Simulation summary

Cs2CeHgCl6 (Pmmn)
functional: r2SCAN+rVV10
electrons per atom (filled shells, Cs 5p): 6.0
band centre from the valence band top (filled shells, Cs 5p): -7.66 eV
electrons per atom (filled shells, Ce 5d): 2.0
electrons per atom (filled shells, Ce 4f): 1.0
band centre from the valence band top (filled shells, Ce 4f): -1.88 eV
electrons per atom (filled shells, Hg 5d): 10

rhombohedral Sc₂Zr₃ (R3̄m)
functional: r2SCAN
interband ε2 (3 eV): 14
interband ε2 (5 eV): 5.6

Ta4NbV (C2/m)
functional: r2SCAN
states at the Fermi level: 1.09 per eV per atom

AgSbSiO5 (Pnna)
functional: r2SCAN
electrons per atom (filled shells, Ag 4d): 9.9
band centre from the valence band top (filled shells, Ag 4d): -1.06 eV
electrons per atom (filled shells, Sb 5s): 0.7
band centre from the valence band top (filled shells, Sb 5s): -9.07 eV
electrons per atom (filled shells, Sb 5p): 1.1
band centre from the valence band top (filled shells, Sb 5p): -5.63 eV

triclinic C₁₆H₁₄CuIN₂S₃ (P1̄)
functional: r2SCAN+rVV10
gap slope with pressure: -39.8 meV/GPa
computed gap slope with log volume: 0.39 eV
computed least direct gap slope with log volume: 0.30 eV
hydrostatic bulk modulus: 9.8 GPa

tetragonal Ba₂Au₂Al₆Si₃ (I4mm)
functional: r2SCAN
permittivity at 633 nm (ε1): 4.8
permittivity at 633 nm (ε2): 23

cubic CdIr₂Se₄ (Fd3̄m)
functional: r2SCAN
field gradient Vzz (Cd): 0.00 ×10²¹ V/m²
field gradient Vzz (Se): 0.08 ×10²¹ V/m²
field gradient's asymmetry (Se): 0.00

rhombohedral AcScGa₂O₆ (R3̄)
functional: r2SCAN + spin-orbit coupling
r2SCAN gap with the coupling: 3.82 eV

tetragonal BaMg₂In₂ (I4/mmm)
functional: r2SCAN
remark: metallic, and in good metals electrons carry most of the heat
bulk over shear modulus: 1.49
longitudinal sound speed: 3.88 km/s
transverse sound speed: 2.31 km/s
mean sound speed: 2.56 km/s
Debye temperature: 246 K
minimum lattice thermal conductivity: 0.49 W/(m K)

PrMg2Ni9 (R-3m)
functional: r2SCAN
mean Bader charge (Pr): 1.48 e
mean Bader charge (Mg): 1.59 e
mean Bader charge (Ni): -0.52 e

orthorhombic CaCoSi₂ (Cmcm)
functional: r2SCAN
reflectance (450 nm): 38 %
reflectance (550 nm): 40 %
reflectance (633 nm): 49 %
reflectance (650 nm): 51 %

La2Cu4InGa3 (P-4m2)
functional: r2SCAN
mean Bader basin volume (La): 22.3 Å³
mean Bader basin volume (Cu): 17.1 Å³
mean Bader basin volume (In): 21.7 Å³
mean Bader basin volume (Ga): 18.8 Å³